Simulation summary

KGdRu₄Ge₄ (space group #123) by GGA-PBE => formation energy from the elements -0.36 eV/atom
ErIr3B2 (space group P6/mmm) by r2SCAN meta-GGA (remark: 4f moments left out) => net magnetic moment μ 0.00 Bohr magnetons per atom
NaReN₂ (space group #166) by r2SCAN meta-GGA => formation energy from the elements -0.18 eV/atom
Ti2V7O11 (space group P1) by r2SCAN+U => volumetric mass density 5.01 g/cm^3, energy relative to competing phases 38 meV/atom
Na2HgO2 (space group Fddd) by r2SCANh => formation energy from the elements -1.13 eV/atom
Ba3Ti2Tc2O11 (space group Cmm2) by r2SCAN meta-GGA => volume 12.8 Å3/atom
Th₂NiBi₂F₂ (space group #115) by r2SCAN meta-GGA => volume 21.1 Å3/atom
LaAcCl₆ (space group #174) by DD-r2SCANH with spin-orbit coupling => excess of the smallest direct bandgap over the fundamental bandgap at the DD-r2SCANH level 0.00 eV
Tl₂Si₂Te₅ (space group #15) by HSE06 hybrid DFT => computed Eg (direct) 1.33 eV
ScCrB4 (space group Cmmm) by GGA-PBE => maximum local magnetic moment 0.80 Bohr magnetons, net magnetization 0.00 T, magnitude of the spin polarization at the Fermi level 0.0 %, lowest energy among non-FM spin configurations, referenced to FM -36 meV per magnetic atom
KV₂O₂F₅ (space group #139) by r2SCAN+rVV10 => volumetric mass density 3.68 g/cm^3, energy relative to competing phases 63 meV/atom, crystal binding energy relative to isolated atoms 5.12 eV/atom
WOs2B (space group Pnma) by GGA-PBE => formation energy from the elements -0.10 eV/atom
SmInSn₂ (space group #123) by r2SCAN meta-GGA => formation energy from the elements -0.53 eV/atom
NaBiHf₂O₆ (space group #38) by HSE06 hybrid DFT => volume 13.7 Å3/atom
lithium beryllium phosphate (space group #7) by HSE06 hybrid DFT => computed energy band gap 8.36 eV
CsZnNiF₆ (space group #74) by r2SCAN+U => net magnetic moment μ 0.00 Bohr magnetons per atom